First-principles data

When interstitial N at the C core of the Lomer edge dislocation in SiC in F-43m (Burgers vector 1/2⟨110⟩, line along ⟨110⟩, glide plane (001), core structure: 5/7 ring, one defect per 12.3 Å of line) is calculated with HSE06 on r²SCAN geometries (remark: not checked against measurements; the crystal between the cell's cores is strongly sheared), the 0/-1 charge-state transition energy in the bulk crystal, away from the dislocation, referenced to the bulk valence band edge is 2.20 eV.

When the reaction AlH(CH3)2* → AlH(CH3)* + CH3* on Al-terminated RuAl(100) precovered with 2.5 Me-amd per nm² (1.61 nm² cell, Me-amd: N,N'-dimethylacetamidinate) is calculated with RPBE//rev-vdW-DF2, the E_a from the adsorbed reactant is 0.91 eV, the activation energy of the reverse reaction from the separately adsorbed products is 0.84 eV and the transition-state energy relative to the gas-phase reactant is 0.73 eV.

When aqueous complex formation ([Cd(C₂H₇NO)(H₂O)₄]^2+ + C₂H₇NO = [Cd(C₂H₇NO)₂(H₂O)₂]^2+ + 2 H₂O) (ligand, in any protonation state: ethanolamine) is calculated with PBE0-D3(BJ)/SMD//B3LYP-D4 with 12 explicit outer waters (remark: the same calculation in ωB97M-V/SMD missed its lab check; the method's mean absolute error on like measurements is 3.3 log units), the log10 of the association constant at 25 °C is 3.5.

When V substituting for Ru in amorphous Ru₄₆W₂₈N₂₆ (site-averaged) is calculated with r2SCAN (remark: not checked against measurements; a learned potential made the glass; other atoms move most in some hops; some hops don't start from their lowest state; only 2 sites gave a value; sites were chosen for an easy hop of the host's atom), the E_m into a neighbouring V_Ru is 0.29 eV.

When an O atom (bonded to 1 In and 3 Zn; 3.76 Å from the defect) at interstitial H (charge -1; as a hydroxyl; nearest metals Zn at 2.3 Å, Zn at 2.3 Å, Zn at 2.5 Å, Zn at 2.5 Å and In at 2.6 Å) in a-In-Zn-O (cation ratio In:Zn = 1:5) is calculated with r2SCAN (remark: such values missed their lab check; a learned potential made the glass; it may ionize in a larger cell; metals trap two of the electrons, and in HSE06 such forms are almost never as stable as charge +1), the NQCC C_Q for ¹⁷O is -3.26 MHz and the EFG asymmetry parameter η is 0.36.

We ran TASK on r²SCAN geometries on Zn₂SnO₄ (P₄₁₂₂), with 12.5% of Zn replaced by Hf (3.1 × 10^21 cm^-3) (uncharged dopants in a regular array, each next to 6 oxygen atoms, r2SCAN lattice as before doping, point symmetry 1 at the dopant, SOC ignored) (remark: not checked against measurements; another form is close in energy, and other methods may prefer it; one dopant per cell can't show mixed charge states) and found that its number of free carriers per dopant atom in the host bands is 0.00.

We ran rev-vdW-DF2 on the decomposition of SiH₃CH₃* to SiH₂CH₃* + H* over silicon-terminated TaSi₂(10-12) with preadsorbed fluorine (15.7 atoms/nm²) (surface cell area 1.53 nm²) (remark: this method missed its lab check on clean surfaces' barriers; the surface itself rearranges; the layer rearranges into a lower form than its reference; the layer has a lower arrangement that the search missed; counts from the reactant's rearranged layer; the search may have missed a lower arrangement of the layer; may include a further rebuilding of the surface) and found that its E_a from the adsorbed reactant is 0.51 eV.

When boron-site copper in zinc blende boron monophosphide (charge state -2, free-carrier scattering neglected) is calculated with r²SCAN + T-matrix and Boltzmann transport (remark: this method missed its lab check on dopants that give free carriers), the phonon thermal conductivity at room temperature and a defect density of 1 × 10¹⁷ cm⁻³ is 467 W/m·K, the k_L (300 K, defect conc. 1e18 cm⁻³) is 434 W/m·K, the lattice heat conductivity for 1 × 10¹⁹ defects per cubic centimeter at room temperature is 324 W/m·K, the κ_latt(300 K) at a defect concentration of 1×10²⁰ cm⁻³ is 158 W/m·K and the κ_ph (T = 300 K, n_def = 1 × 10²¹ cm⁻³) is 54.7 W/m·K.

We ran r²SCAN with a full core hole on an O atom (of a hydroxyl; neighbours Ga at 1.84 Å (which has 4 O), Zn at 2.03 Å (4 O); H at 0.987 Å; 0.99 Å from the defect) at interstitial H (charge +1; as a hydroxyl; nearest metals Zn at 2.3 Å, Zn at 2.4 Å, Zn at 2.4 Å, Ga at 2.6 Å and Zn at 3.1 Å) in a-Ga-Zn-O (cation ratio Ga:Zn = 1:5) (1 eV broadening, energies calibrated against the measured ZnO peak) (remark: not checked against measurements; a learned potential made the glass; includes a lasting rearrangement of the glass) and found that its O K-edge peak absorption cross section (single peak) is 1.41 Mb.

When an O vacancy with added N (charge +5; 2.8 Å into the amorphous InGaZnO4 from the interface; nearest its centre are N at 0.0 Å, O at 1.2 Å and O at 1.2 Å) in a stack of amorphous InGaZnO₄ with an amorphous SiO₂ overlayer (model #2) is calculated with PBEsol on HSE06 geometries (remark: atoms' shifts narrowly missed their lab check; one small model of the interface; includes a wider rearrangement of the stack; an unsure alignment; atoms move off their sites; the defect has rebonded away from its first site), the defect-induced O 1s XPS binding energy shift in the initial-state approximation for the one atom of the lower-valued of 2 types located 1.2 Å from the center of the defect is 2.99 eV, the defect-induced ΔE_B(O 1s) (initial state, one atom 1.2 Å from the defect center, higher of 2 distinct values there) is 3.54 eV, the initial-state In 3d XPS shift produced by the defect at a single atomic site 2.3 Å from its center is 1.07 eV, the initial-state Zn 2p XPS shift produced by the defect at a single atomic site 2.7 Å from its center is 1.33 eV, the initial-state Ga 2p XPS shift produced by the defect at a single atomic site 2.7 Å from its center is 0.99 eV and the defect-induced O 1s XPS binding energy shift in the initial-state approximation for the one atom of the lower-valued of 2 types located 2.8 Å from the center of the defect is 0.69 eV.

We ran r²SCAN-D4//ωB97X-D3(BJ) on the gas-phase abstraction Sc(Me-amd)3 + OH → Sc(CH3NC(CH2)NCH3)(Me-amd)2 + H2O (Me-amd: N,N'-dimethylacetamidinate) (remark: the same calculation in ωB97M-V missed its lab check on activation energies) and found that its H(TS) − H(separated reactants) at 298 K on the doublet (S = 1/2) surface is -47.4 kJ mol⁻¹.

We ran rev-vdW-DF2 on an ordered monolayer of the carboxylic acid C7H6O2 (R-COOH → RCOO* + ½ H2, R = phenyl) on bare Au(111) substrate (4.58 molecules/nm², 2 per cell) (remark: without the herringbone reconstruction) and found that its mean molecule–substrate bond count is 2 per molecule and its average O–Au bond length (molecule–surface) is 2.23 angstrom.

We ran harmonic transition-state theory on r²SCAN+rVV10//rev-vdW-DF2 on chlorine transfer from SiClI* to the Sc/Si-terminated ScSi(010) surface (c < a < b axis convention) to give SiI* and Cl* (remark: the same calculation in rev-vdW-DF2 missed its lab check on barriers; the saddle is mainly another motion than the bond's breaking) and found that its log10 of the forward rate constant in s⁻¹ at 200 °C is 12.0, its log10 of the forward rate constant in s⁻¹ at 300 °C is 12.0, its log10 of the forward rate constant in s⁻¹ at 400 °C is 12.0 and its log10 of the reverse rate constant in s⁻¹ at 300 °C, per site at unit coverages is -3.2.

We ran r²SCAN+rVV10//rev-vdW-DF2 on SiI2 adsorbed on Mo/Si-terminated tetragonal MoSi2(110) (remark: the same calculation in rev-vdW-DF2 missed its lab check; some starts fell apart, so it may be short-lived) and found that its adsorption energy, with more negative values meaning stronger binding is -3.48 eV and its formation energy taking HI(g), SiH₄(g) and H₂(g) as reference states is -3.29 eV.

We ran r²SCAN ΔSCF on r²SCAN+rVV10 geometries on a Cl atom (bonded to 2 Al; accepting an H bond from O) of intact adsorbed Al2Cl6 on hydroxylated α-Al₂O₃(0001) surface with 15.3 bridging OH groups per nm² (θ = 0.73 nm⁻²) (remark: not checked against measurements; partly dissociated, with a bond stretched by over 18%) and found that its ΔBE(Cl 2p3/2) vs. gas-phase Al₂Cl₆ (reference Cl bonded to 2 Al) is -4.34 eV, its initial-state part of BE(Cl 2p3/2) − BE(2p3/2 of Cl bonded to 2 Al in Al₂Cl₆ gas) is -3.39 eV and its Cl 2p3/2 BE shift due to final-state effects, referenced to Cl with 2 bonded Al neighbors in Al₂Cl₆ vapor is -0.95 eV.

We ran HSE06 ΔSCF on r²SCAN+rVV10 geometries on a Cl atom (bonded to Ti; Cl-Ti 2.19 Å) of intact adsorbed TiCl4 on a-HfO₂ (6.7 F/nm²) (θ = 0.84 nm⁻²) (remark: not checked against measurements; one small patch, and a learned potential made the glass; the surface is metastable, as it has a lower form; a bond of the surface opens) and found that its Cl 2p3/2 binding energy shift relative to Cl bonded to Ti in gas-phase TiCl₄ is -1.89 eV.

We ran DD-r²SCAN on Co on Hf's site in HfSiO4 in I41/amd (in its lowest form at each charge) (remark: the supercell may bias an open shell's anisotropy; not checked against measurements) and found that its gradient of formation energy against tensile biaxial strain, (001) plane, charge -2, p-type limit (E_F at VBM) is 2 meV/%, its rate of change of the formation energy with uniaxial-stress tensile strain along [100], q = -2, Fermi energy at the valence band edge, lowest value over orientations is -6 meV/% and its max. dE_f/dε over orientations (uniaxial stress ∥ [100], tensile ε > 0, q = -2, E_F = E_VBM) is 8 meV/%.

When the gas-phase reaction MoCp2 + C6H5OH → MoH(OC6H5)Cp2 (second reactant: a molecular model of a phenolic hydroxyl; surface modeled: an oxidised carbon mask, or a resist) is calculated with ωB97X-D3(BJ), the 298 K reaction entropy at 1 bar is -200.3 J/(mol K) and the reaction zero-point energy change ΔE_ZPE is 6.4 kJ mol⁻¹.

When the reaction CH3CH2I* → CH3CHI* + H* on Mo(110) precovered with 10.7 F per nm² (1.12 nm² cell) is calculated with RPBE//rev-vdW-DF2 (remark: not checked against measurements; the layer rearranges into a higher form than its reference, and a lower one may exist; an adsorbed state may be short-lived; the layer has a lower arrangement that the search missed), the ΔE of reaction with adsorbates at infinite separation is 0.53 eV.

We ran PBEsol on WC in No. 187 (structure type WC, [2-1-10] tensile test with a constant 2 GPa equal triaxial tensile prestress, otherwise relaxed, stress and strain zeroed after prestressing) and found that its tensile Cauchy stress σ at a strain of 15% is 57.4 GPa, its tensile Cauchy stress σ at a strain of 17.5% is 61.5 GPa, its tensile Cauchy stress σ at a strain of 20% is 64.3 GPa, its tensile Cauchy stress σ at a strain of 22.5% is 65.5 GPa, its tensile Cauchy stress σ at a strain of 25% is 65.5 GPa and its tensile Cauchy stress σ at a strain of 27.5% is 64.9 GPa.

We ran r²SCAN on r²SCAN+rVV10 geometries on intact adsorbed 2,2,6,6-tetramethyl-3,5-heptanedione (enol) on adsorbate-free Cu(111) (θ = 0.67 nm⁻²) and found that its Φ (with adsorbate) is 3.79 eV.

We ran r²SCAN+rVV10//rev-vdW-DF2 on the reaction TiCpCl2* → TiCl2* + (Cp)* on Si/Ti-terminated C54-TiSi2(131) (axes a < b < c) (remark: the same calculation in rev-vdW-DF2 missed its lab check; the barrier may be too low, as DFT didn't follow the whole path; a much lower path may exist; DFT didn't follow the whole path) and found that its E_a from the adsorbed reactant is 1.31 eV.

We ran LAK on r²SCAN geometries on an O atom (bonded to 4 In; 3.58 Å from the defect) at an O vacancy with one H 3.6 Å away (charge -1; as H on metal; the missing O was bonded to 2 In, 1 Ga and 1 Zn; the metals nearest to the vacant site are Zn at 1.8 Å, In at 1.8 Å, Zn at 2.5 Å, In at 2.7 Å and In at 3.5 Å) in a-In–Ga–Zn–O with cation ratio In:Ga:Zn = 4:1:1 (remark: such values missed their lab check; a learned potential made the glass; it may ionize in a larger cell; metals trap two of the electrons, and in HSE06 such forms are almost never as stable as charge +1) and found that its NQCC C_Q for ¹⁷O is 2.13 MHz.

We ran r²SCAN on HSE06 geometries on the complex formed by zirconium at the indium position and an oxygen interstitial (Zr_In–Oᵢ) in bixbyite In₂O₃ (charge 0, spin 1/2, on the In site with 6 O at a mean 2.19 Å, about C1 symmetry, nucleus: Zr with 7 O at 2.01 to 2.23 Å, part of the defect, 2.01 Å from the atom with the most spin) (remark: this charge is never the stable one) and found that its e²qQ/h (⁹¹Zr) is 41.8 MHz and its net unpaired spin inside the atomic Voronoi polyhedron is -0.020 electrons.

When the aqueous oxidation of the Si-H bond of SiH(SiH3)2-H (a cluster model of silicon) by HO2⁻ (4 further explicit waters, etchant at 1 mol/L, multistep oxidation) is calculated with r²SCAN-D4/SMD//B3LYP-D4 (remark: this method missed its lab check; the change with temperature is unreliable), the decadic logarithm of the Eyring–Polanyi rate per bond in s⁻¹ at 80 °C with etchant at 1 mol dm⁻³ is 5.3.

We ran RPBE-D3//r²SCAN+rVV10 on WF₆/hydroxylated m-ZrO₂(001), bridging OH density 7.5 nm⁻² (molecular adsorption, coverage 0.93 nm⁻²) (remark: not checked against measurements; at best metastable, as a reacted form is lower in r2SCAN+rVV10) and found that its E_ad (negative values indicate attraction to the surface) is -0.65 eV.

When a Ga atom (with a share of the trapped electrons; neighbours O at 1.88, 1.97, 2.08 and 2.08 Å; nearest metal Ga at 2.54 Å; 1.65 Å from the defect) at an O vacancy (charge 0; the missing O was bonded to 3 Ga; nearest metals Ga at 1.4 Å, Ga at 1.7 Å, Ga at 2.3 Å, Ga at 3.0 Å and Ga at 3.6 Å) in Ga₂O₃ in the amorphous state is calculated with HSE06 ΔSCF on r²SCAN geometries (remark: not checked against measurements; a learned potential made the glass), the E_B(Ga 2p) − ⟨E_B(Ga 2p, defect-free film)⟩ is -0.54 eV.

We ran HSE06 on r²SCAN+rVV10 geometries on layered h-AlN (constrained flat) with 6.25 cat.% Mg and charge-compensating nitrogen vacancies (2.08% of N sites) (fully relaxed Al₄₅Mg₃N₄₇ supercell, one special quasi-random structure) (remark: this method missed its lab check) and found that its computed bandgap (counting any defect levels) is 2.04 eV.

When the step Si₂Cl₆* → SiCl₂SiCl₃* + Cl* on Cl-precovered NiSi(111) (Ni/Si termination, 5.2 Cl nm⁻²) (surface cell area 1.16 nm²) is calculated with harmonic transition-state theory on r²SCAN+rVV10//rev-vdW-DF2 (remark: the same calculation in rev-vdW-DF2 missed its lab check on clean surfaces' barriers; the barrier may be too high, as the path starts above the reactants' lowest state; the layer rearranges into a higher form than its reference, and a lower one may exist; the search may have missed a lower arrangement of the layer; may be too fast, as any rise to the separated fragments isn't counted), the log10 of the forward rate constant in s⁻¹ at 200 °C is -5.4, the log10 of the forward rate constant in s⁻¹ at 300 °C is -2.3, the log10 of the forward rate constant in s⁻¹ at 400 °C is -0.2 and the log10 of the reactive uptake coefficient at 300 °C, excluding site blocking by the layer is -15.2.

We ran rev-vdW-DF2 on HF on the Si-terminated tetragonal WSi₂(112) surface at an initial F coverage of 14.5 atoms/nm² (surface cell area 1.24 nm²) (remark: the surface itself rearranges; the layer rearranges into a lower form than its reference; the layer has a lower arrangement that the search missed; may include a further rebuilding of the surface) and found that its F-H bond length of the adsorbed species is 0.94 angstrom.

When gaseous V(NtBu)H3 (name: (tert-butylimido)trihydridovanadium) is calculated with binary-encounter-Bethe (BEB) theory on G0W0 levels//ωB97X-D3(BJ) (remark: not checked against measurements), the peak total electron-impact ionisation cross-section is 18.8 Å² and the electron energy at which the ionization cross section peaks is 75 eV.

We ran r2SCAN on In at the Cu/β-Si₃N₄ coincidence phase boundary, (111) plane of Cu against (0001) plane of β-Si₃N₄ (0.50 nm² of interface per solute atom, surface cell ratio 9:1, relative rotation 0°, residual Si₃N₄ strain -0.3% / -0.3%) (remark: not checked against measurements; an idealized interface, with no sites tried inside the Si3N4; the conductor would break within itself first; the fracture surfaces are metastable; holds only for this coverage, as the guest rebuilds the face; includes a transfer of charge that parted faces wouldn't have) and found that its free-surface segregation energy of a solute from a substitutional site in bulk Cu to the Si₃N₄ fracture surface (negative if bound) is -1.29 eV.